| Formula | Space group | Case | Method | Remark | Result |
|---|---|---|---|---|---|
| beta-Si3N4 | P63/m | Ir on Si's site, in its lowest form at each charge | r²SCAN | the spin is unsure; not checked against measurements | transition level above valence band (0/-1) 2.26 eV; pressure coefficient of the transition level's height above the valence band (0/-1) 15 meV/GPa; pressure coefficient of the transition level's depth below the conduction band (0/-1) -1 meV/GPa |
| gaseous RuOCl⁻ | - | quintet, anion of: chlorooxoruthenium | ωB97X-D3(BJ) | - | zero-point energy 0.083 eV |
| rutile GeO2 | P42/mnm | substitutional boron impurity at the oxygen site | DD-RSH-CAM | - | distance from the B atom to its nearest neighbour, O (charge +1) 1.46 Å; displacement of the B atom from the lattice site (charge +1) 1.95 Å; distance from the B atom to its nearest neighbour, Ge (charge -1) 1.95 Å; displacement of the B atom from the lattice site (charge -1) 0.06 Å |
| aqueous conversion of [Zn(C4H4O6)(OH)(H2O)4]⁻ (octahedral, singlet, ligand bound by 1 carboxyl O, protonated at alcohol O ×2) to [Zn(C4H4O6)(OH)(H2O)]⁻ (square pyramidal, singlet, ligand bound by 1 alcohol OH and 2 carboxyl O, protonated at alcohol O and coordinated alcohol O) | - | balanced by liquid water; ligand, in any protonation state: L-tartrate | ωB97M-V/SMD//B3LYP-D4 with 12 explicit outer waters and a learned potential's vibrations | not checked against measurements; unsure by about 10 kJ/mol | standard Gibbs energy change at 25 °C 0.0 kJ/mol |
| bare Mo(110) | - | F atom (in C4F4; bonded to C; one of 2 alike) of reacted hexafluorobutadiene (split into C4F4 (on Mo) and 2 × F (on Mo)), coverage 0.89 per nm² | RPBE ΔSCF on r²SCAN+rVV10 geometries | its lab check passed, but had no case like this; other products may be lower | core-level F 1s binding energy (from the Fermi level, calibrated to one measured line) 686.06 eV |
| amorphous SiO2 with 4.1 OH per nm² | - | (1-ethyl-1,4-cyclohexadiene)(ethylbenzene)ruthenium adsorbed on a full inhibitor layer of trimethoxy(propyl)silane (bound by Si(nPr)(OMe)3 + H* → SiC5H13O2* + CH4O; 2.8 per nm²), less one molecule per cell,, 1.45 nm² cell | r²SCAN+rVV10 | not checked against measurements; one patch of a glass that a learned potential made; the slab has a lower form | molecular adsorption energy (negative if bound) -1.03 eV |
| aqueous cleavage of the Si-Si bond of Si(AsH2)(SiH3)(OH)-SiH3 (a cluster model of silicon with arsenic) by water | - | 3 further explicit waters, in pure water, direct path with no adduct | ωB97M-V/SMD//B3LYP-D4 | this method missed its lab check | Gibbs energy barrier at 25 °C (largest rise from the reactants or any minimum reached first) 109.0 kJ/mol; log10 of the Eyring rate per bond in s⁻¹ (25 °C, in pure water) -6.3 |
| F-covered monoclinic ZrO2(-111), 18.0 F atoms/nm² | - | reaction Zr(C2H5)* + 3 F* → Zr vacancy + ZrF3(C2H5)(g) at a top Zr atom (originally bonded to already come out onto the surface, 6.4 Å from its site, and has 6 F), in a rebuilt form of the surface, 1.33 nm² cell | rev-vdW-DF2//r²SCAN+rVV10 | not checked against measurements; includes a rearrangement of the surface; the surface has many rebuilt forms, and lower ones may exist; the surface is metastable, as it has a lower form | desorption energy of the etch product 1.72 eV |
| Cu(cyclo[CCH2CH2CHCHCH2CH2CH])(hfac) adsorbed on Al-terminated θ-CuAl2(001) | - | hfac: hexafluoroacetylacetonate | optB88-vdW//rev-vdW-DF2 | the same calculation in rev-vdW-DF2 missed its lab check; the surface itself rearranges | formation energy (against Cu(s), CH4(g), H2O(g), HF(g) and H2(g)) 13.88 eV |
| non-crystalline InGaZnO4 formed by cooling at 270 kelvin per picosecond | - | In atom (bonded to 6 O; 3.70 Å from the defect) at an O vacancy (charge +2; the missing O was bonded to 3 In and 1 Ga; nearest metals In at 2.2 Å, In at 2.3 Å, Ga at 2.3 Å, In at 2.7 Å and In at 3.4 Å) | r²SCAN | not checked against measurements; a learned potential made the glass; the structure isn't a minimum in HSE06; without the cell's charged background, about 0.2 eV higher per unit of positive charge; with the core hole its sign may differ | initial-state In 1s binding-energy shift (relative to its element's mean in the defect-free film) 0.15 eV; initial-state In 1s binding-energy shift (relative to the same atom without the defect) 0.13 eV |
| gaseous TaF5(PH3) | - | name: pentafluoro(phosphine)tantalum | ωB97X-D3(BJ) | - | largest F-Ta-P angle 179 degrees |
| the reaction CCHCCHC* → CCHC* + CHC* on Co(0001) | - | - | optB88-vdW//rev-vdW-DF2 | not checked against measurements | reaction energy (each species adsorbed separately) 0.35 eV |